DFT results

## W2O3Cl6 (Cmm2)
r²SCAN+D4 results
ρ<sub>calc</sub>: 3.66 g/cm3
energy relative to the most stable decomposition products: 23 meV/atom

## CsHgScSe<sub>3</sub> (P2<sub>1</sub>/m)
r²SCAN+rVV10 results
E<sub>f</sub>: -1.31 eV atom⁻¹